Simulation summary

MACE-MPA-0 (machine-learned potential) gives tetragonal V3Cr (space group P4/mmm) a B0 of 229 GPa. mBEEF gives a neutral nickel monovacancy (next to 7 Si and 1 V) in trigonal V2CoNi2Si4 (space group P3m1) (supercell of 36 atoms) (remark: doubtful: the cells may be in different spin or electronic states, so their differences needn't come from the stated change) a spin polarization around the Fermi energy of 17.52 %, a total magnetization of the cell of 7.321 Bohr magnetons and a largest atomic spin magnetic moment of 1.894 Bohr magnetons. HISS predicts that a (110) slab of tetragonal vanadium mononitride (VN) (space group I41md) (d_slab = 7.5 Å) has an electron affinity of 2.55 eV. HSE06 gives tetragonal MnCuIn2 (space group P4/mmm) (remark: doubtful: it relaxed to a cell whose proportions differ from the given one's by over 8%) a B0 of 61 GPa. BEEF-vdW predicts that orthorhombic Ca2Ni (space group Pnma) has an average DOS within approximately ±0.4 eV of the Fermi level of 0.843 states/eV per atom. r²SCAN predicts that a neutral aluminum monovacancy (4-fold site) in monoclinic Al4Ta2C5 (space group C2/m) (33-site supercell, all Δμ = 0 relative to the elemental phases) has a ΔEf of 4.58 eV. PBEsol gives the (11-20) surface of SnGe4SSe4 (space group R3m) (5.9 Å film) an IP of 4.72 eV. GAM gives MoWFe6Si4 (space group I4/mmm) an average volume per atom of 11.0 Å³/atom. PET-MAD-S 1.6 (machine-learned potential) gives an arsenic atom occupying a germanium lattice site in tetragonal BaIrGe (space group P4/nmm) (substituted fraction x = 1/16) a substitutional energy of -0.19 eV. HISS gives Nb2MoCu (space group P4/mmm) an average DOS within approximately ±0.4 eV of the Fermi level of 0.604 states/eV per atom. r2SCAN+D3(BJ)+SOC predicts that a neutral lanthanum monovacancy in tetragonal LaRuGe3 (space group I4mm) (25-site supercell, all Δμ = 0 relative to the elemental phases) (remark: doubtful: it includes the strain energy of another functional's geometry) has a ΔEf of 5.46 eV. HSE06 gives a cadmium atom occupying a potassium lattice site in perovskite potassium tantalum oxide (substituted fraction x = 1/8) (remark: doubtful: it includes the strain energy of another functional's geometry) a substitutional energy of 3.80 eV. r2SCAN+SOC gives a (100) slab of tetragonal BaAg2Ge2 (space group I4/mmm) (d_slab = 4.6 Å) a surface energy γ of 0.82 J/m^2. r²SCAN predicts that orthorhombic SrAuP (space group Cmc21) has a lowest zone-centre optic mode frequency (negative when imaginary) of 26.89 cm-1. HSE06 gives a (11-20) slab of rhombohedral BaMgCu2 (space group R-3m) (d_slab = 6.8 Å) (remark: doubtful) an average DOS within approximately ±0.2 eV of the Fermi level of 0.425 states/eV per atom. LDA gives a gallium atom occupying a boron lattice site (site 1 of 2) in orthorhombic TaNbFe2B2 (space group Amm2) (substituted fraction x = 1/10) an average DOS within approximately ±0.4 eV of the Fermi level of 0.466 states/eV per atom, a spin polarization around the Fermi energy of -15.29 %, a total magnetization of the cell of 19.89 Bohr magnetons and a largest atomic spin magnetic moment of 2.258 Bohr magnetons. HSE12s predicts that monoclinic BaVAs2O8 (space group C2/m) has a calculated bandgap energy of 3.67 eV. HSE06 predicts that a zinc atom occupying a tin lattice site in hexagonal Fe3Sn (space group P63/mmc) (substituted fraction x = 1/6) has an average DOS within approximately ±0.4 eV of the Fermi level of 0.308 states/eV per atom and a spin polarization around the Fermi energy of -25.41 %. PBEsol gives a (110) slab of tetragonal LaNi2GeSb (space group P4/nmm) (d_slab = 6.4 Å) a work function of 3.93 eV. HSE06 predicts that a (11-20) slab of hexagonal HfZrB4 (space group P6/mmm) (d_slab = 6.3 Å) has a calculated bandgap energy of 0.00 eV. PET-OMat-S (machine-learned potential) predicts that a (100) slab of monoclinic Nb2NiGe2 (space group C2/m) (d_slab = 4.3 Å) has a surface energy γ of 1.60 J/m^2. HSE06 predicts that an aluminum atom occupying an indium lattice site (next to 1 P and 3 Sb) in monoclinic InGaPSb (space group Cm) (substituted fraction x = 1/9) has a calculated maximum gap around the Fermi energy of 0.543 eV and a calculated energy gap between occupied and unoccupied states of 0.543 eV. PET-OMat-S (machine-learned potential) predicts that LaPtAuSi2 (space group P4/nmm) has a B0 of 124 GPa. r²SCAN predicts that monoclinic Ba4MgAgSn4 (space group Cm) has an E_form of -0.68 eV per atom. HISS predicts that monoclinic VAu7Cu8 (space group C2/m) (distant dopant pair) (remark: doubtful: it includes the strain energy of another functional's geometry) has a pair association energy (negative favors association) of 0.084 eV. r²SCAN predicts that a neutral silicon monovacancy (next to 4 Si, 2 Ti and 2 Zr) in tetragonal ZrTiCu2Si4 (space group P4mm) (supercell of 32 atoms) has an average DOS within approximately ±0.4 eV of the Fermi level of 0.415 states/eV per atom. HSE12 predicts that orthorhombic TiNbSi (space group Ima2) has a calculated bandgap energy of 0.00 eV. LDA predicts that monoclinic Hf4NbS10 (space group C2/m) has an average DOS within approximately ±0.4 eV of the Fermi level of 0.283 states/eV per atom. MACE-MPA-0 (machine-learned potential) predicts that monoclinic YScGa6Al4N12 (space group C2) has an average volume per atom of 12.0 Å³/atom. HSE06 predicts that a (110) slab of orthorhombic MgLaNiAl (space group Cmc21) (d_slab = 11.9 Å) has a calculated bandgap energy of 0.00 eV. PBEsol gives Y4BiTe3 (space group Cmmm) an average DOS within approximately ±0.4 eV of the Fermi level of 0.480 states/eV per atom. PBEsol predicts that a nitrogen atom occupying an oxygen lattice site (site 1 of 2) in rhombohedral CaNi4O8 (space group R-3m) (substituted fraction x = 1/16) (remark: doubtful: the moment doesn't fit the electron count, so bands are partly filled on this k-mesh) has an average DOS within approximately ±0.4 eV of the Fermi level of 0.441 states/eV per atom, a spin polarization around the Fermi energy of 42.14 %, a total magnetization of the cell of 2.829 Bohr magnetons and a largest atomic spin magnetic moment of 1.240 Bohr magnetons.